Formula  Symmetry  Case  Method  Remark  Result
Hf$_{4}$S$_{7}$Se  -  neutral V$_{Hf}$ (site 2 of 4) in a sheet, 36-atom cell, from the pure elements  SCAN+rVV10  doubtful: it includes the strain energy of another functional's geometry  defect formation energy 8.33 eV
TaRu$_{3}$ intermetallic  R$\bar{3}$m, #166  (0001) face, 15.4 Å film  r²SCAN  -  mean distance to the closest neighbouring atom 2.629 Å; slab thickness between the outermost nuclei 13.12 Å; shortest interatomic distance 2.555 Å
Rb2In2As2O  C2/m  -  HSE  -  lattice parameter a 13.06 Å; lattice parameter b 4.300 Å; c 8.148 Å; ρ 4.795 g/cm3; mean distance to the closest neighbouring atom 2.545 Å; conventional-cell β 121.0 °
Cs$_{2}$MoOCl$_{5}$  I4mm, #107  -  LDA  -  electron effective mass m* 1.91 mₑ
VAu$_{3}$ intermetallic  P4/nmm, #129  -  r²SCAN  -  DOS within ~0.2 eV of E$_{F}$ 0.659 states/eV per atom
Ga$_{7}$Te$_{10}$ (gallium telluride)  R32, #155  -  LDA  -  calculated widest gap in the density of states around E$_{F}$ 0.803 eV; calculated HOMO-LUMO gap 0.803 eV
Cs₃RbK₂Bi₂  P3m1  Ba at the Rb position, substitution level 1/4  PET-MAD-S 1.6+D3(BJ) (machine-learned potential)  -  ΔE$_{sub}$ -0.47 eV
YSc2Al6  P6/mmm  -  HSE  doubtful: it includes the strain energy of another functional's geometry  E$_{f}$ -0.52 eV per atom
WRu$_{3}$Ge$_{4}$ (tungsten ruthenium germanide)  R3, #146  -  AM05  -  DOS within ~0.4 eV of E$_{F}$ 0.623 states/eV per atom
PtPd3P  C2/m  (110) surface, 10.6 Å film  GGA-PBEsol  -  surface energy γ 1.92 J/m^2
In$_{3}$S$_{4}$ (indium sulfide)  P$\bar{1}$, #2  Se$_{S}$ (5-fold site), 1 in 20  HSE  -  ΔE$_{sub}$ 0.04 eV
VO$_{3}$ (vanadium oxide)  C2/m, #12  N$_{O}$ (site 4 of 6), 1 in 24  r2SCAN+D3(BJ)  doubtful: the moment doesn't fit the electron count, so bands are partly filled on this k-mesh  total magnetic moment per cell 4.626 μ_B; max. atomic spin moment m$_{s}$ 0.792 μ_B